We ran r2SCAN+rVV10 on B-doped rutile TiO$_2$ with 2 B replacing Ti and 1 O vacancy per 8 formula units (lowest arrangement found, stress-free, space group P1) (remark: not checked against measurements; the rutile cell is probably only metastable) and found that its avg. bond distance for Ti is 1.917 Å, its minimum Ti bond distance d$_{min}$ is 1.761 Å, its effective number of nearest neighbors around Ti is 5.1, its maximum displacement of titanium atoms from their ideal sites is 0.41 Å, its avg. bond distance for B is 1.380 Å and its minimum B bond distance d$_{min}$ is 1.361 Å.
We ran r2SCAN+rVV10 on TiO$_2$ in its anatase form ((112) film at +2% biaxial strain, space group C2/c) (remark: not checked against measurements) and found that its avg. bond distance for Ti is 1.954 Å, its minimum Ti bond distance d$_{min}$ is 1.936 Å, its effective number of nearest neighbors around Ti is 6, its maximum displacement of titanium atoms from their ideal sites is 0.04 Å and its maximum displacement of oxygen atoms from their ideal sites is 0.04 Å.
We ran r2SCAN+rVV10 on anatase TiO2 with 2 Sc for Ti and 1 O vacancy in 12 formula units (lowest arrangement found, stress-free, space group P1) (remark: not checked against measurements) and found that its avg. bond distance for Ti is 1.919 Å, its effective number of nearest neighbors around Ti is 5.4, its avg. bond distance for Sc is 2.078 Å and its effective number of nearest neighbors around Sc is 5.9.
When the 16-formula-unit brookite TiO$_2$ cell containing 1 Ca in place of Ti and 1 vacant O site (lowest arrangement found, stress-free, space group P1) is calculated with r2SCAN+rVV10 (remark: not checked against measurements; the brookite cell's phonons weren't tested), the avg. bond distance for Ti is 1.928 Å, the effective number of nearest neighbors around Ti is 5.4, the avg. bond distance for Ca is 2.263 Å and the effective number of nearest neighbors around Ca is 5.8.
When anatase TiO2 with 2 Sc for Ti and 1 O vacancy in 24 formula units (lowest arrangement found, stress-free, space group Pmm2) is calculated with r2SCAN+rVV10 (remark: not checked against measurements), the avg. bond distance for Ti is 1.937 Å, the minimum Ti bond distance d$_{min}$ is 1.748 Å, the effective number of nearest neighbors around Ti is 5.8, the maximum displacement of titanium atoms from their ideal sites is 0.23 Å, the avg. bond distance for Sc is 2.070 Å and the minimum Sc bond distance d$_{min}$ is 2.012 Å.
We ran r2SCAN+rVV10 on a periodic (100) heterostructure of rutile-structured TiO$_2$ and ZrO$_2$ (5 and 1 cation planes in turn, stress-free, space group P2) (remark: not checked against measurements; the rutile cell can't hold a distortion that may lower it) and found that its avg. bond distance for Ti is 1.959 Å, its minimum Ti bond distance d$_{min}$ is 1.899 Å, its effective number of nearest neighbors around Ti is 5.9, its maximum displacement of titanium atoms from their ideal sites is 0.14 Å, its avg. bond distance for Zr is 2.069 Å and its minimum Zr bond distance d$_{min}$ is 2.049 Å.
When anatase-phase TiO$_2$ in which 1 Ga and 1 Ta replace Ti atoms in a cell of 16 formula units (lowest arrangement found, stress-free, space group Pmm2) is calculated with r2SCAN+rVV10 (remark: not checked against measurements), the avg. bond distance for Ti is 1.946 Å, the minimum Ti bond distance d$_{min}$ is 1.889 Å, the effective number of nearest neighbors around Ti is 5.9, the maximum displacement of titanium atoms from their ideal sites is 0.08 Å, the avg. bond distance for Ga is 1.967 Å and the minimum Ga bond distance d$_{min}$ is 1.938 Å.
We ran r2SCAN+rVV10 on (Gd, F) co-doped anatase TiO$_2$ (1 Gd_Ti + 1 F_O in 8 f.u.) (lowest arrangement found, stress-free, space group Cm) (remark: not checked against measurements) and found that its avg. bond distance for Ti is 1.937 Å, its minimum Ti bond distance d$_{min}$ is 1.845 Å, its effective number of nearest neighbors around Ti is 5.8, its maximum displacement of titanium atoms from their ideal sites is 0.30 Å, its avg. bond distance for Gd is 2.247 Å and its minimum Gd bond distance d$_{min}$ is 2.154 Å.
We ran r2SCAN+rVV10 on α-PbO2-type TiO2 with 1 Ge for Ti in 16 formula units (stress-free, space group C2) (remark: not checked against measurements; the α-PbO2-type cell's phonons weren't tested) and found that its avg. bond distance for Ti is 1.941 Å, its effective number of nearest neighbors around Ti is 5.6, its avg. bond distance for Ge is 1.902 Å and its effective number of nearest neighbors around Ge is 5.9.
When α-PbO2-type TiO2 with 2 In for Ti and 1 O vacancy in 12 formula units (lowest arrangement found, stress-free, space group P1) is calculated with r2SCAN+rVV10 (remark: not checked against measurements; the α-PbO2-type cell's phonons weren't tested), the avg. bond distance for Ti is 1.928 Å, the effective number of nearest neighbors around Ti is 5.3, the avg. bond distance for In is 2.121 Å and the effective number of nearest neighbors around In is 5.4.
We ran r2SCAN+rVV10 on the 16-formula-unit brookite TiO$_2$ cell containing 2 Y in place of Ti and 1 vacant O site (lowest arrangement found, stress-free, space group P1) (remark: not checked against measurements; the brookite cell is partly reconstructed; the brookite cell's phonons weren't tested) and found that its avg. bond distance for Ti is 1.922 Å, its effective number of nearest neighbors around Ti is 5.3, its avg. bond distance for Y is 2.241 Å and its effective number of nearest neighbors around Y is 6.1.
We ran r2SCAN+rVV10 on (Ga, P) co-doped rutile TiO$_2$ with 1 Ga and 1 P on Ti sites in 8 formula units (lowest arrangement found, stress-free, space group Cm) (remark: not checked against measurements; functionals give different space groups) and found that its avg. bond distance for Ti is 1.939 Å, its minimum Ti bond distance d$_{min}$ is 1.833 Å, its effective number of nearest neighbors around Ti is 5.7, its maximum displacement of titanium atoms from their ideal sites is 0.11 Å, its avg. bond distance for P is 1.663 Å and its minimum P bond distance d$_{min}$ is 1.585 Å.
When brookite (TiO$_2$)_8 containing 1 substitutional Hf at Ti positions (stress-free, space group P1) is calculated with r2SCAN+rVV10 (remark: not checked against measurements; the brookite cell's phonons weren't tested), the avg. bond distance for Ti is 1.945 Å, the effective number of nearest neighbors around Ti is 5.7, the avg. bond distance for Hf is 2.057 Å and the effective number of nearest neighbors around Hf is 5.9.
We ran r2SCAN+rVV10 on TiO$_2$ (rutile, 8 f.u.) with Mg-for-Ti substitution (×1) and interstitial Mg (×1) (lowest arrangement found, stress-free, space group P1) (remark: not checked against measurements) and found that its avg. bond distance for Ti is 1.913 Å, its minimum Ti bond distance d$_{min}$ is 1.793 Å, its effective number of nearest neighbors around Ti is 5.1, its maximum displacement of titanium atoms from their ideal sites is 0.48 Å, its avg. bond distance for Mg is 2.043 Å and its minimum Mg bond distance d$_{min}$ is 1.977 Å.
When a rutile cell of 8 TiO$_2$ formula units in which tellurium replaces 2 of the titanium atoms (one quasi-random cell, stress-free, space group Cm) is calculated with r2SCAN+rVV10 (remark: not checked against measurements), the avg. bond distance for Ti is 1.957 Å, the minimum Ti bond distance d$_{min}$ is 1.782 Å, the effective number of nearest neighbors around Ti is 5.6, the maximum displacement of titanium atoms from their ideal sites is 0.24 Å, the avg. bond distance for Te is 2.037 Å and the minimum Te bond distance d$_{min}$ is 1.908 Å.
We ran r2SCAN+rVV10 on (Mg, W) co-doped rutile TiO$_2$ with 1 Mg and 1 W on Ti sites in 8 formula units (lowest arrangement found, stress-free, space group P1) (remark: not checked against measurements) and found that its avg. bond distance for Ti is 1.942 Å, its minimum Ti bond distance d$_{min}$ is 1.819 Å, its effective number of nearest neighbors around Ti is 5.6, its maximum displacement of titanium atoms from their ideal sites is 0.16 Å, its avg. bond distance for W is 1.903 Å and its minimum W bond distance d$_{min}$ is 1.822 Å.